Simulation summary

compound & space group & theory & remark & highest zone-center phonon [cm-1] \\
\hline
CuAgF2 & Pmma & SevenNet-0 (machine-learned potential) & doubtful: it relaxed to a cell whose proportions differ from the given one's by over 8%; without LO-TO splitting & 378 \\
Sr2Y2O5 & P4/mmm & SevenNet-l3i5+D3(BJ) (machine-learned potential) & without LO-TO splitting & 686 \\
BaGaMnPd & R3m & SevenNet-0 (machine-learned potential) & without LO-TO splitting & 204 \\
SiH8 & I-4m2 & HSE06+D3 & without LO-TO splitting & 4339 \\
GaSe₄Sr₂ & P2₁/c & PBEsol & without LO-TO splitting & 281 \\
Cu₃NbTi₂ & Amm2 & PET-OMat-S (machine-learned potential) & without LO-TO splitting & 250 \\
Cs₂HfO₃ & Cmcm & r2SCAN & without LO-TO splitting & 704 \\
As₃GeZr₂ & P-4m2 & PET-MAD-S 1.6 (machine-learned potential) & without LO-TO splitting & 208 \\
Zr2Sn & P4/nmm & PET-MAD-S 1.6 (machine-learned potential) & without LO-TO splitting & 240 \\
B2 AsU & - & SevenNet-l3i5 (machine-learned potential) & without LO-TO splitting & 142 \\
Ca₄Mn₃Zn & Pmm2 & SevenNet-0 (machine-learned potential) & doubtful: it relaxed to a cell whose proportions differ from the given one's by over 8%; without LO-TO splitting & 178 \\
BaCo₄InO₇ & F-43m & MACE-MPA-0 (machine-learned potential) & without LO-TO splitting & 516 \\